| Compound | Space group | Case | expt. | Theory | Remark | Result |
|---|---|---|---|---|---|---|
| AuCu4 | I4/mmm, tetragonal | (110) face, d_slab = 3.8 Å | - | DFT (LDA) | - | density of states within about 0.2 eV of the Fermi level 0.369 states/eV per atom |
| Pb2SeTe | Pmmn, orthorhombic | (100) face, d_slab = 4.4 Å | - | hybrid DFT (HSE06) | - | mean distance to the nearest neighbour 2.875 Å; distance between the film's outermost nuclei 2.304 Å; shortest distance between two atoms 2.810 Å |
| Y8IrZn2 | P-1, triclinic | - | - | r2SCAN+D3(BJ)-ATM | - | density of states within about 0.4 eV of the Fermi level 0.769 states/eV per atom |
| BaGeOsO6 | P312, trigonal | - | - | hybrid DFT (HSE06) | - | lattice constant a 5.155 Å; lattice constant c 5.625 Å; density 6.364 g/cm³; mean distance to the nearest neighbour 1.991 Å; shortest distance between two atoms 1.893 Å |
| TaNb5As2P4 | P1, triclinic | neutral missing As atom (VAs) (site 1 of 2), 48-atom host supercell, chemical potentials taken from the elemental phases | - | SCAN+rVV10 | doubtful: it includes the strain energy of another functional's geometry | formation energy 4.16 eV |
| InAl3P2As2 | P-4m2, tetragonal | neutral missing Al atom (VAl) (next to 4 P), 32-atom host supercell, chemical potentials taken from the elemental phases | - | DFT (LDA) | doubtful: it includes the strain energy of another functional's geometry | formation energy 4.87 eV |
| Zn2Cd4S5Se | P1 | - | - | PET-OMAD-S (machine-learned potential) | - | volume 23.2 Å³/atom |
| TaS4 | C2/c, monoclinic | S-site Se (SeS) (site 4 of 4), 1 of 32 replaced | - | HSE06+D3(BJ) | doubtful: it includes the strain energy of another functional's geometry | substitution energy 0.33 eV |
| Hf6Si2P | P31m, trigonal | neutral Si antisite on the P site (SiP), 54-atom host supercell, chemical potentials taken from the elemental phases | - | hybrid DFT (HSE06) | doubtful: it includes the strain energy of another functional's geometry | formation energy 1.13 eV |
| KReCl4F2 | I4/mmm, tetragonal | - | - | TM | - | density of states within about 0.4 eV of the Fermi level 0.437 states/eV per atom; spin polarisation near the Fermi level 99.43 %; largest spin moment on one atom 1.537 μB |
| Zr5Pb3 | P63/mcm, hexagonal | neutral Pb antisite on the Zr site (PbZr) (5-fold site), 32-atom supercell | - | vdW-DF-C09 | - | density of states within about 0.4 eV of the Fermi level 0.756 states/eV per atom |
| Sr2Au3Sn4Ge | P-4m2 | - | - | hybrid DFT (HSE06) | - | density of states within about 0.4 eV of the Fermi level 0.287 states/eV per atom |
| Rb2AgTaS4 | Fddd, orthorhombic | - | - | DFT (r2SCAN) | - | calculated smallest direct gap 2.850 eV |
| CaMnF6 | P312 | Sr substituting for Ca, 1 in 6 | - | r2SCAN+rVV10 | - | substitution energy -0.01 eV |
| PbFCl-type ZrOS | - | neutral missing O atom (VO), 24-atom host supercell, chemical potentials taken from the elemental phases | - | DFT (r2SCAN) | - | formation energy 4.86 eV |
| In2B2As3Sb | P1, triclinic | - | - | r2SCAN+D3(BJ) | - | density of states within about 0.4 eV of the Fermi level 0.148 states/eV per atom |
| Mn8N | Fm-3m, cubic | - | - | PET-OMat-S (machine-learned potential) | - | lowest optical phonon at the zone centre (negative if imaginary) 110.0 cm⁻¹ |
| NiCu3 | Pmmn, orthorhombic | (001) face, d_slab = 12.9 Å | - | r2SCAN+rVV10 | - | work function 4.89 eV |
| Ir4InSe8 | F-43m, cubic | (001) face, d_slab = 10.6 Å | - | hybrid DFT (HSE06) | doubtful: it includes the strain energy of another functional's geometry | surface energy 0.44 J/m2 |
| beta1-Cu3Al | - | Al-site Fe (FeAl), 1 of 8 replaced | - | SevenNet-0 (machine-learned potential) | - | substitution energy 2.03 eV |
| Sc6AsS5 | C2/m, monoclinic | - | - | r2SCAN+rVV10 | doubtful: it includes the strain energy of another functional's geometry | formation energy -2.14 eV/atom |
| AgHg2InSeS3 | Cm | - | - | DFT (r2SCAN) | - | formation energy -0.38 eV/atom |
| Rb2AgRhCl6 | - | (10-10)-cut slab, ~12 Å thick, indexed on the ordered crystal's axes, outermost Rb replaced by Cs | - | mBEEF | - | electron affinity 3.25 eV |
| BaMg2MnSe4 | P21/m, monoclinic | neutral missing Se atom (VSe) (next to 4 Mg), 32-atom host supercell, chemical potentials taken from the elemental phases | - | hybrid DFT (HSE06) | doubtful: it includes the strain energy of another functional's geometry | formation energy 4.72 eV |
| Ag3ZnAl6 | P-3m1, trigonal | - | - | DFT (r2SCAN) | without LO-TO splitting | highest zone-center phonon frequency 357 cm-1 |
| Mg8PdAu2 | Immm, orthorhombic | - | - | DFT (r2SCAN) | - | lattice constant a 4.476 Å; lattice constant b 7.460 Å; lattice constant c 12.56 Å; density 5.504 g/cm³; mean distance to the nearest neighbour 2.825 Å; shortest distance between two atoms 2.803 Å |
| Ni8Cu | I4/mmm, tetragonal | neutral Cu antisite on the Ni site (CuNi) (next to 1 Cu and 11 Ni), 27-atom supercell | - | v2-sregTM | - | density of states within about 0.4 eV of the Fermi level 1.256 states/eV per atom; spin polarisation near the Fermi level -65.63 %; net spin moment of the cell 13.08 μB; largest spin moment on one atom 0.602 μB |
| NbWSi2C4 | P3m1, trigonal | C-site B (BC) (next to 1 Si and 3 W), 1 of 16 replaced | - | DFT (r2SCAN) | - | density of states within about 0.4 eV of the Fermi level 0.335 states/eV per atom |
| SrGaAlS4 | P4/nbm, tetragonal | - | - | DFT (PBEsol) | - | lowest optical phonon at the zone centre (negative if imaginary) 58.11 cm⁻¹ |
| CdHg3Se3S | R3m | - | - | PBEsol+D3(BJ) | doubtful: it includes the strain energy of another functional's geometry | energy of mixing from CdHg3Se4 and CdHg3S4 in the P-43m structure 3.069 meV/atom |
| NiAuAgIn2 | P3m1, trigonal | neutral native Ag interstitial (Ag_i), 30-atom supercell | - | hybrid DFT (HSE06) | - | density of states within about 0.4 eV of the Fermi level 0.386 states/eV per atom |
| L12 FePd3 | - | - | saturation moment per atom = 1 μB (Cu3Au type, approximate value) | DFT (LDA) | - | net magnetic moment 1.06 μB/atom |